Simulation summary

## CsDySiS4 in P2_12_12_1
r²SCAN+rVV10 shifted to the HSE06 gap results
remark: 4f levels left out
photon energy at which the direct absorption coefficient reaches 1 μm⁻¹: 4.18 eV
calculated E_onset − Eg: 0.26 eV
photon energy at which the direct absorption coefficient reaches 10 μm⁻¹: 4.54 eV
direct optical absorption coefficient α at λ = 589 nm: 0.00 per μm
theoretical maximum power conversion efficiency of a 0.5 μm thick solar cell from direct absorption: 0.0 %

## radium magnesium chromium oxide RaMgCr2O8 in P-3m1
r²SCAN shifted to the HSE06 gap results
photon energy at which the direct absorption coefficient reaches 1 μm⁻¹: 4.16 eV
calculated E_onset − Eg: 0.15 eV
photon energy at which the direct absorption coefficient reaches 10 μm⁻¹: 4.29 eV
direct optical absorption coefficient α at λ = 589 nm: 0.00 per μm
theoretical maximum power conversion efficiency of a 0.5 μm thick solar cell from direct absorption: 0.0 %

## C12H18N8O2 in P-1
r²SCAN+rVV10 shifted to the HSE06 gap results
photon energy at which the direct absorption coefficient reaches 1 μm⁻¹: 5.18 eV
calculated E_onset − Eg: 0.12 eV
photon energy at which the direct absorption coefficient reaches 10 μm⁻¹: 5.25 eV
direct optical absorption coefficient α at λ = 589 nm: 0.00 per μm
theoretical maximum power conversion efficiency of a 0.5 μm thick solar cell from direct absorption: 0.0 %

## high-pressure spodumene (LiAlSi2O6)
r²SCAN shifted to the HSE06 gap results
photon energy at which the direct absorption coefficient reaches 1 μm⁻¹: 8.00 eV
calculated E_onset − Eg: 0.45 eV
photon energy at which the direct absorption coefficient reaches 10 μm⁻¹: 8.84 eV
direct optical absorption coefficient α at λ = 589 nm: 0.00 per μm
theoretical maximum power conversion efficiency of a 0.5 μm thick solar cell from direct absorption: 0.0 %

## NaMo2O2(PO4)(P2O7) in P21/c
r²SCAN+U shifted to the HSE06 gap results
photon energy at which the direct absorption coefficient reaches 1 μm⁻¹: 3.24 eV
calculated E_onset − Eg: 0.33 eV
photon energy at which the direct absorption coefficient reaches 10 μm⁻¹: 4.88 eV
direct optical absorption coefficient α at λ = 589 nm: 0.00 per μm
theoretical maximum power conversion efficiency of a 0.5 μm thick solar cell from direct absorption: 1.7 %

## sodium thallium cerium iodide Na2TlCeI6 in R3
r²SCAN+U shifted to the HSE06 gap results
photon energy at which the direct absorption coefficient reaches 1 μm⁻¹: 4.10 eV
calculated E_onset − Eg: 0.26 eV
photon energy at which the direct absorption coefficient reaches 10 μm⁻¹: 5.33 eV
direct optical absorption coefficient α at λ = 589 nm: 0.00 per μm
theoretical maximum power conversion efficiency of a 0.5 μm thick solar cell from direct absorption: 0.0 %

## CrBrCl in Cm
r²SCAN+U+rVV10 shifted to the HSE06 gap results
photon energy at which the direct absorption coefficient reaches 1 μm⁻¹: 3.29 eV
calculated E_onset − Eg: 0.13 eV
photon energy at which the direct absorption coefficient reaches 10 μm⁻¹: 5.64 eV
direct optical absorption coefficient α at λ = 589 nm: 0.00 per μm
theoretical maximum power conversion efficiency of a 0.5 μm thick solar cell from direct absorption: 1.9 %

## YNpCl6 in C2
r²SCAN+rVV10 shifted to the HSE06 gap results
photon energy at which the direct absorption coefficient reaches 1 μm⁻¹: 3.72 eV
calculated E_onset − Eg: 0.13 eV
photon energy at which the direct absorption coefficient reaches 10 μm⁻¹: 4.64 eV
direct optical absorption coefficient α at λ = 589 nm: 0.00 per μm
theoretical maximum power conversion efficiency of a 0.5 μm thick solar cell from direct absorption: 0.5 %

## copper molybdenum oxide Cu3Mo2O9 in P-1
r²SCAN shifted to the HSE06 gap results
photon energy at which the direct absorption coefficient reaches 1 μm⁻¹: 3.49 eV
calculated E_onset − Eg: 0.02 eV
photon energy at which the direct absorption coefficient reaches 10 μm⁻¹: 3.66 eV
direct optical absorption coefficient α at λ = 589 nm: 0.00 per μm
theoretical maximum power conversion efficiency of a 0.5 μm thick solar cell from direct absorption: 1.3 %

## BaNi3V2O8(OH)2 in R-3m
r²SCAN+U shifted to the HSE06 gap results
photon energy at which the direct absorption coefficient reaches 1 μm⁻¹: 3.95 eV
calculated E_onset − Eg: 0.12 eV
photon energy at which the direct absorption coefficient reaches 10 μm⁻¹: 4.69 eV
direct optical absorption coefficient α at λ = 589 nm: 0.00 per μm
theoretical maximum power conversion efficiency of a 0.5 μm thick solar cell from direct absorption: 0.1 %

## C19H15NO5 in P-1
r²SCAN+rVV10 shifted to the HSE06 gap results
photon energy at which the direct absorption coefficient reaches 1 μm⁻¹: 4.04 eV
calculated E_onset − Eg: 0.00 eV
photon energy at which the direct absorption coefficient reaches 10 μm⁻¹: 4.04 eV
direct optical absorption coefficient α at λ = 589 nm: 0.00 per μm
theoretical maximum power conversion efficiency of a 0.5 μm thick solar cell from direct absorption: 0.0 %

## C15H12N2O2 in P2_1
r²SCAN+rVV10 shifted to the HSE06 gap results
photon energy at which the direct absorption coefficient reaches 1 μm⁻¹: 3.66 eV
calculated E_onset − Eg: 0.13 eV
photon energy at which the direct absorption coefficient reaches 10 μm⁻¹: 3.66 eV
direct optical absorption coefficient α at λ = 589 nm: 0.00 per μm
theoretical maximum power conversion efficiency of a 0.5 μm thick solar cell from direct absorption: 0.7 %

## PbGe(PO4)2 in C2/c
r²SCAN shifted to the HSE06 gap results
photon energy at which the direct absorption coefficient reaches 1 μm⁻¹: 6.38 eV
calculated E_onset − Eg: 0.49 eV
photon energy at which the direct absorption coefficient reaches 10 μm⁻¹: 6.63 eV
direct optical absorption coefficient α at λ = 589 nm: 0.00 per μm
theoretical maximum power conversion efficiency of a 0.5 μm thick solar cell from direct absorption: 0.0 %

## rubidium magnesium nickel hydride Rb2MgNiH6 in P-3m1
r²SCAN shifted to the HSE06 gap results
photon energy at which the direct absorption coefficient reaches 1 μm⁻¹: 2.88 eV
calculated E_onset − Eg: 0.11 eV
photon energy at which the direct absorption coefficient reaches 10 μm⁻¹: 2.96 eV
direct optical absorption coefficient α at λ = 589 nm: 0.00 per μm
theoretical maximum power conversion efficiency of a 0.5 μm thick solar cell from direct absorption: 5.7 %

## rubidium sodium titanium fluoride RbNaTiF6 in P312
r²SCAN shifted to the HSE06 gap results
photon energy at which the direct absorption coefficient reaches 1 μm⁻¹: 7.35 eV
calculated E_onset − Eg: 0.02 eV
photon energy at which the direct absorption coefficient reaches 10 μm⁻¹: 7.68 eV
direct optical absorption coefficient α at λ = 589 nm: 0.00 per μm
theoretical maximum power conversion efficiency of a 0.5 μm thick solar cell from direct absorption: 0.0 %

## C12H22Er2O23 in P1
r²SCAN+rVV10 shifted to the HSE06 gap results
remark: 4f levels left out
photon energy at which the direct absorption coefficient reaches 1 μm⁻¹: 6.49 eV
calculated E_onset − Eg: 0.08 eV
photon energy at which the direct absorption coefficient reaches 10 μm⁻¹: 7.30 eV
direct optical absorption coefficient α at λ = 589 nm: 0.00 per μm
theoretical maximum power conversion efficiency of a 0.5 μm thick solar cell from direct absorption: 0.0 %